Crystal; Space group; System; Theory; Mean outward shift of the defect site's first shell of neighbours [Å]; Largest shift of a host atom [Å]
TiHfTaSe6; P3m1; neutral Se vacancy (site 4 of 6), 36-atom cell; r2SCAN+D3(BJ); 0.398; 0.452
Mn2Rh9Cu; P4/mmm; neutral Rh vacancy (site 3 of 4), 48-atom cell; DFT (r2SCAN); -0.041; 0.065
Y4SiSeS2; P2/m; neutral S vacancy (site 2 of 2), 32-atom cell; DFT (r2SCAN); 0.024; 0.036
SnGe2SSe2; P3m1; neutral Se-on-Sn antisite (next to 3 S and 3 Se), 36-atom cell; DFT (r2SCAN); 0.300; 0.909
AlIn2N6Sc3; No. 25; neutral aluminum on the indium site (site 2 of 2), 48-atom cell; DFT (r2SCAN); -0.098; 0.256
AgNaSe4Y2; No. 10; neutral missing yttrium atom (site 1 of 2), 32-atom cell; DFT (r2SCAN); 0.281; 0.313
CoMg2Zn3; No. 166; neutral magnesium on the cobalt site, 24-atom cell; DFT (r2SCAN); 0.100; 0.114
Au4S3Tl2; No. 59; neutral missing thallium atom, 36-atom cell; DFT (r2SCAN); -0.028; 0.210
Fe9Hf2Sc; No. 166; neutral missing iron atom (site 1 of 3), 36-atom cell; DFT (r2SCAN); -0.078; 0.092
Hf2NbSiC4; Pmc21; neutral Si vacancy, 32-atom cell; DFT (r2SCAN); 0.266; 0.341
ScRhZn4; F-43m; neutral Sc-on-Rh antisite, 24-atom cell; DFT (r2SCAN); 0.031; 0.068
NSSc2; No. 194; neutral missing nitrogen atom, 32-atom cell; DFT (r2SCAN); 0.088; 0.089
CRh2RuY; No. 123; neutral missing rhodium atom, 30-atom cell; DFT (r2SCAN); -0.148; 0.162
As3CdCsMg3; No. 25; neutral missing magnesium atom (site 1 of 3), 32-atom cell; DFT (r2SCAN); 0.093; 0.149
ordered Sn0.1875Ge0.0625Si0.75; No. 8; neutral missing tin atom (next to 3 Si and 1 Sn), 32-atom cell; DFT (r2SCAN); -0.603; 1.965
AlGa7SSe7; No. 156; neutral aluminum on the gallium site (site 4 of 7), 48-atom cell; r2SCAN+D3(BJ); -0.001; 0.061
Cu4NaS4; No. 164; neutral sulfur on the copper site (3-fold site), 36-atom cell; DFT (r2SCAN); 0.182; 0.193
As6BGa3In2; No. 25; neutral missing indium atom (site 1 of 2), 24-atom cell; DFT (r2SCAN); -0.382; 0.495
NbO9Sr3Ti2; No. 164; neutral titanium on the strontium site (site 2 of 2), 30-atom cell; DFT (r2SCAN); 0.002; 0.183
C2SiZr3; No. 194; neutral missing silicon atom, 36-atom cell; DFT (r2SCAN); -0.014; 0.076
AlHf2Zr; No. 123; neutral aluminum on the zirconium site, 32-atom cell; DFT (r2SCAN); -0.043; 0.089
IrMo5V6; No. 71; neutral iridium on the molybdenum site (site 2 of 3), 24-atom cell; DFT (r2SCAN); 0.013; 0.027
Ru2ScZr; No. 225; neutral zirconium on the ruthenium site, 32-atom cell; DFT (r2SCAN); 0.119; 0.120
AlCuPt2; No. 139; neutral missing copper atom, 32-atom cell; DFT (r2SCAN); -0.030; 0.033